Calculated properties

We ran r2SCAN+rVV10 on SiMe3(OMe) adsorbed on amorphous SiO2 with 4.1 F per nm² (coverage 0.69 per nm², intact) (remark: not checked against measurements; one small patch, and a learned potential made the glass; the surface is metastable, as it has a lower form) and found that its energy of adsorption, negative when adsorption is favorable is -0.68 eV. We ran HSE06-D3//r2SCAN+rVV10 on SiMe4 adsorbed on Si0.5Ge0.5(100)-(2×1), with one Cl on each dimer atom (coverage 0.82 per nm², intact) (remark: not checked against measurements; one random arrangement of the alloy) and found that its energy of adsorption, negative when adsorption is favorable is -0.33 eV.